First-principles data

When the (110) surface of TaPd5Zn4 (space group P4/mmm) (8.0 Å film) is calculated with PET-MAD-S 1.6 (machine-learned potential), the surface energy is 1.6 J/m2.
We ran optB86b-vdW on a (100)-oriented tetragonal CoAlGe surface (space group P4/nmm, tetragonal) (9.7 Å film) (remark: doubtful: it includes the strain energy of another functional's geometry) and found that its surface energy is 1.6 J/m2.